low-density a-InGaZnO₄ (ρ = 5.24 g/cm³), Zn atom (bonded to 4 O; 2.77 Å from the defect) at interstitial H (charge -1; as a hydroxyl; nearest metals In at 2.5 Å, In at 2.7 Å, Zn at 2.8 Å, In at 2.8 Å and In at 3.1 Å) by DFT-r2SCAN (remark: such values missed their lab check; a learned potential made the glass; metals trap two of the electrons, and in HSE06 such forms are almost never as stable as charge +1; includes a lasting rearrangement of the glass; the sign means little, as η is near 1) -> QCC C_Q for Zn-67 -25.5 MHz, electric field gradient asymmetry parameter 0.96
In-Zn-O in the amorphous phase (In:Zn at. ratio 1:3), Zn atom (bonded to 5 O at 1.95 to 2.45 Å), defect-free, quenched sample 2 by DFT-r2SCAN (remark: such values missed their lab check; a learned potential made the glass) -> QCC C_Q for Zn-67 -21.8 MHz, electric field gradient asymmetry parameter 0.19
amorphous multicomponent oxide with In, Ga and Zn cations in a mole ratio of 1:3:2, Zn atom (bonded to 4 O; 3.94 Å from the defect) at interstitial H (charge -1; as a hydroxyl; nearest metals Zn at 2.6 Å, In at 2.6 Å, In at 2.7 Å, Ga at 3.0 Å and Ga at 3.1 Å) by DFT-r2SCAN (remark: such values missed their lab check; a learned potential made the glass; metals trap two of the electrons, and in HSE06 such forms are almost never as stable as charge +1) -> QCC C_Q for Zn-67 24.4 MHz, electric field gradient asymmetry parameter 0.33
amorphous In-Ga-Zn oxide (In:Ga:Zn = 1:3:6), Zn atom (bonded to 4 O; to 5 O without the defect; 2.43 Å from the defect) at interstitial H (charge -1; as a hydroxyl; nearest metals Zn at 2.4 Å, Zn at 2.5 Å, Zn at 2.6 Å, Ga at 2.6 Å and Zn at 3.0 Å) by HSE06 on r²SCAN geometries (remark: such values missed their lab check; a learned potential made the glass; metals trap two of the electrons, and in HSE06 such forms are almost never as stable as charge +1; includes a lasting rearrangement of the glass) -> QCC C_Q for Zn-67 -23.2 MHz
amorphous multicomponent oxide with In, Ga and Zn cations in a mole ratio of 1:1:2, Zn atom (bonded to 4 O; 3.99 Å from the defect) at interstitial H (charge -1; as a hydroxyl; nearest metals Zn at 2.6 Å, Zn at 2.6 Å, Ga at 2.6 Å, Ga at 2.6 Å and In at 2.9 Å) by DFT-r2SCAN (remark: such values missed their lab check; a learned potential made the glass; metals trap two of the electrons, and in HSE06 such forms are almost never as stable as charge +1; includes a lasting rearrangement of the glass) -> QCC C_Q for Zn-67 27.1 MHz, electric field gradient asymmetry parameter 0.07
amorphous multicomponent oxide with In, Ga and Zn cations in a mole ratio of 4:2:3, Zn atom (bonded to 4 O; 3.89 Å from the defect) at interstitial H (charge -1; as H on metal; nearest metals In at 1.8 Å, In at 2.0 Å, Ga at 2.8 Å, Zn at 3.3 Å and Zn at 3.4 Å) by LAK on r²SCAN geometries (remark: such values missed their lab check; a learned potential made the glass; usually not the lowest form at this charge; includes a lasting rearrangement of the glass) -> QCC C_Q for Zn-67 -25.7 MHz
amorphous multicomponent oxide with In, Ga and Zn cations in a mole ratio of 2:1:2, Zn atom (bonded to 4 O at 1.95 to 1.99 Å), defect-free, quenched sample 1 by LAK on r²SCAN geometries (remark: such values missed their lab check; a learned potential made the glass) -> QCC C_Q for Zn-67 -10.4 MHz